DFT results

With HSE06@PBE, we obtain for Ca6CP2Te [P4/mmm] a calculated E_g (direct) of 0.565 eV.
With rVV10, we obtain for CrNbS4 [P-6m2, #187] (remark: doubtful) a lowest Γ-point phonon frequency excluding acoustic modes (imaginary reported as negative) of 25.33 cm-1.
Calculations on MgInAlO4 [R3m, #160] (at 4 GPa) with DFT (PBEsol) yield a (V − V_0)/V_0 of -2.253 %.
Calculations on NaCuB2Te4 [I422, #97] (at 8 GPa) with DFT (PBEsol) yield a DOS within ~0.2 eV of E_F of 0.149 states/eV per atom.